When orthorhombic HfZr₆In in Amm2 is calculated with PET-OMat-S (machine-learned potential), the transverse elastic wave velocity in the polycrystal is 2.134 km/s and the Debye temperature from elastic constants is 250.6 K. We ran LDA on rhombohedral Fe₃NiSi₄ in R3 (under 7.5 GPa) and found that its calculated bandgap energy is 0.0 eV. We ran HSE06+D3 on H8TiN2F6 in P-3m1 and found that its calculated bandgap energy is 7.2 eV. We ran PBEsol on monoclinic Pt₂PdNi₄ in C2/m (spin-polarized, FM) and found that its atomic volume is 12 Å³/atom.